[rev-vdW-DF2] AlB5Sb6 [#38] (remark: doubtful: it includes the strain energy of another functional's geometry): formation enthalpy = 0.88 eV atom⁻¹
[DFT-PBE] HfZr2O6 [#5] (remark: doubtful): formation enthalpy = -3.23 eV atom⁻¹
[PBE+D3(BJ)] WSTe [#160]: formation enthalpy = -0.45 eV atom⁻¹
[DFT-r2SCAN] Ga2NBr [P-6m2] (remark: doubtful: it includes the strain energy of another functional's geometry): formation enthalpy = -0.23 eV atom⁻¹
[PBE+D3(BJ)] ordered SnS0.5Se1.5 [#12]: formation enthalpy = -0.40 eV atom⁻¹
[RPBE] BaPtSn [#187] (remark: doubtful: it includes the strain energy of another functional's geometry): formation enthalpy = -0.69 eV atom⁻¹
[PBE+U] Ag2MnTiF8 [#82]: formation enthalpy = -2.63 eV atom⁻¹
[DFT-PBE] HfWO5 [C2/m], Cm order with 86% unlike pairs (remark: doubtful: it includes the strain energy of another functional's geometry): formation enthalpy = -2.69 eV atom⁻¹
[DFT-PBE] AgPS3 [C2/m]: formation enthalpy = -0.17 eV atom⁻¹
[DFT (LDA)] La2Ta2O9 [#12] (remark: doubtful: it includes the strain energy of another functional's geometry): formation enthalpy = -3.20 eV atom⁻¹
[MACE-MPA-0 (machine-learned potential)] CdZnSeO [#24]: formation enthalpy = -0.95 eV atom⁻¹
[DFT-PBEsol] Fe2Co2Ni [I4mm]: formation enthalpy = 0.07 eV atom⁻¹